bare Ir(111), band of the C-H stretch of CH3 bonded to O (the 2nd highest in wavenumber of 3 such; one mode per cell) at the reacting site before the step OMe* + H* → MeOH (earlier: MeOH dissociates at a bond to H), 1.0 nm² cell by r2SCAN+rVV10 (remark: not checked against measurements) -> surface-normal component of the infrared intensity per cell 0.1 km/mol
α-cristobalite SiO2(101) surface with 4.9 single silanol groups per nm², band of the Si-O stretch of OH bonded to Si (mixed with the bend of OH bonded to Si; motion of the slab's own bonds; 6 modes per cell) at the reacting site before the step Mo(CO)6 → Mo(CO)5* + CO, cell area 1.6 nm² by r2SCAN+rVV10 (remark: not checked against measurements) -> surface-normal component of the infrared intensity per cell 470 km/mol